DFT results

At the r²SCAN+rVV10 level, the reaction Ge-O-H* + Zr(NMe2)4 → Ge-O-Zr(NMe2)3* + HNMe2 (next cycle's ligand exchange; following O-H* + GeCl4 → O-GeCl3* + HCl and then O-GeCl3* + H2O → O-GeCl2(OH)* + HCl and then O-GeCl2(OH)* + H2O → O-GeCl(OH)2* + HCl and then O-GeCl(OH)2* + H2O → O-Ge(OH)3* + HCl; the grafted Ge is bonded to one O of the surface) on α-cristobalite SiO<sub>2</sub>(101) with a single-silanol density of 4.9 nm⁻² (calculated in a cell of 1.63 square nanometers) shows a change in slab dipole per cell along the outward normal from before to after the step, once any volatile product has left of 0.17 e Å.

At the rev-vdW-DF2//r²SCAN+rVV10 level, the reaction Y* + 3 F* + SiH4(g) → Y vacancy + YHF2(g) + SiH3F(g) at a top Y atom (originally bonded to 3 O and 3 F) on fluorinated bixbyite Y2O3(111), with 3.1 F per nm² (1.94 nm² cell) (remark: r2SCAN+rVV10 missed its lab check on which materials etch) shows an overall reaction energy, normalized per atom removed of 9.12 eV.

According to transition-state theory with Eckart tunneling on r²SCAN-D4//ωB97X-D3(BJ), the gas-phase abstraction SiCl4 + SiH3 → SiCl3 + SiH3Cl has a log10 of the high-pressure-limit rate constant (cm³ molecule⁻¹ s⁻¹) at 200 °C of -18.0.

At the rev-vdW-DF2 level, an ordered monolayer of the thiol C8H18S (R-SH → RS* + H*, R = octyl, H* on a surface anion) on bare rutile GeO2(110) (remark: not checked against measurements; sensitive to the slab's thickness; a small difference, which magnifies errors; at one density or more, not every molecule is bonded to the surface; at one density or more, protons moved, so the layer isn't quite the equation's product) shows a grafting energy per additional molecule between grafting densities of 3.74 and 4.20 nm⁻² (negative = favourable) of -0.9 eV.